DFT results

- Nb2Mo2CN2 [Imm2]: DFT (r2SCAN) formation energy from the elements -0.62 eV per atom
- Pb2Zn2AsP2Sb [C2]: DFT-PBEsol formation energy from the elements 0.06 eV per atom
- RbSi [P3m1]: r2SCAN+D3(BJ) formation energy from the elements 0.08 eV per atom
- In2BeSiN4 [I-42m]: PET-OMAD-S (machine-learned potential) formation energy from the elements -0.53 eV per atom
- ZnAgCuSiSe4 [I-4]: MS2 (remark: doubtful: it includes the strain energy of another functional's geometry) formation energy from the elements -0.29 eV per atom
- Pt3Se4S4 [R3]: MACE-MPA-0 (machine-learned potential) formation energy from the elements -0.18 eV per atom
- Na2TiTeO6 [R3]: r2SCAN+D3(BJ)-ATM formation energy from the elements -2.16 eV per atom
- InAu3 [P4/mmm]: BEEF-vdW formation energy from the elements -0.08 eV per atom